First-principles data

r²SCAN predicts that La17 O36 Sn6 V1 (space group P1) (remark: the magnetic order is undecided) has a largest atomic magnetic moment of 1.44 μ_B, a net magnetization of 0.02 T and a ferromagnetic stabilization energy relative to the lowest competing magnetic order of 0.0 meV per magnetic atom.
HSE06 gives Ag1 O8 Tm1 W2 (space group P2/c) (remark: 4f levels left out) a calculated Eg of 3.34 eV.
r²SCAN gives O1 Ta1 Zr3 (space group Pm-3m) a bulk modulus B of 156 GPa.
r²SCAN gives Cd1 O4 Sb2 (space group P4_2/mbc) a formation energy of -1.37 eV/atom.
QSGW gives Ag1 Ga1 S5 Zn3 (space group P1) a lowest direct quasiparticle bandgap at the QSGW level of 3.68 eV.
r2SCAN+rVV10 predicts that Y2MgTe4 (space group Imma) has a mean atomic volume of 31.9 Å3/atom.
r2SCAN, against HSE06's band edges predicts that a copper-on-gallium substitution in beta-Ga2O3 has a donor ionization energy of 3.70 eV, an acceptor level position above Ev of 2.65 eV, a min(ET − EV, EC − ET) for the deepest defect level of 1.53 eV, a defect emission peak energy of 1.82 eV and a classical carrier capture barrier ΔEb of 1.01 eV.
HSE06+D3 gives B31 N32 Sb1 (space group Imm2) (remark: the magnetic order is undecided) a magnetic moment of 0.03 μ_B/atom.
r²SCAN gives a (2 2 -1)-oriented O3 Si1 V1 surface (space group C2/c) an ionization energy of 4.17 eV.
r2SCANh predicts that Cu16 Ge8 O1 S31 Zn8 (space group Cm) has a magnetic moment of 0.00 μ_B/atom.
r²SCAN gives Hf3 O32 Sr24 W1 (space group P4/mmm) (remark: the magnetic order is undecided) a magnetic moment of 0.03 μ_B/atom.
r2SCAN+rVV10, without spin-orbit coupling, over all directions predicts that Ga3 N5 Sr3 (space group P-1) has a CBM effective mass of 0.24 m0.
r2SCAN+U gives LiY5Mo2O12 (space group Cm) a mean atomic volume of 12.7 Å3/atom.
r²SCAN predicts that a (11-24)-oriented Cu1 Ga1 Hf1 surface (space group P6_3/mmc) has an E_vac − EF of 4.08 eV.
HSE06 predicts that Al1 Ge1 O3 (space group P-31m) has a calculated lowest direct bandgap of 5.09 eV.
r²SCAN gives Mn1 Na2 O2 (space group C2/c) a bulk modulus B of 67 GPa.
r²SCAN gives scheelite-type NaYMo2O8 (space group I-4) a shear modulus G of 40 GPa and a Young modulus of 104 GPa.
HSEsol predicts that Mg8 O1 Sb15 Sn8 (space group C2) has a magnetic moment of 0.00 μ_B/atom.
r²SCAN gives a (02-21)-oriented Co3 Ga2 surface (space group R-3m) a surface energy of 1.67 J m-2.
PBEsol gives C2 Hf4 Si1 (space group Cmcm) a mass density of 12.03 g/cm^3, a decomposition energy ΔEd (compound minus competing phases) of 59 meV/atom and a density of states at the Fermi energy of 0.37 per eV per atom.
r²SCAN gives Al1 N3 Si1 Sr1 (space group Cc) a magnetic moment of 0.00 μ_B/atom.
r2SCANh predicts that Y27GeN26 (space group Fm-3m) has a mass density of 5.83 g/cm^3 and a decomposition energy ΔEd (compound minus competing phases) of 82 meV/atom.
r2SCAN+rVV10 gives SeO2 (space group P42/mbc) a formation energy of -0.75 eV/atom. In experiments on SeO2 (P42/mbc), the formation enthalpy is -56.33 kcal/mol (298 K).
r²SCAN gives Ba2InGaO5 (space group Imma) a calculated lowest direct bandgap of 2.11 eV.